Computed values

monoclinic hafnia (P2$_{1}$/c), tungsten replacing hafnium, charge -1, spin 3/2, about C1 symmetry, nucleus: W with 7 O at 2.03 to 2.72 Å, part of the defect and with the most spin | DD-PBE0 on HSE06 geometries (remark: transition-metal guests' couplings missed their lab check; the orbital term is left out, and may be large; the isotropic part lacks core polarization) | dipolar hyperfine constant T(¹⁸³W) (A∥ = A$_{iso}$ + 2T): 1.79 MHz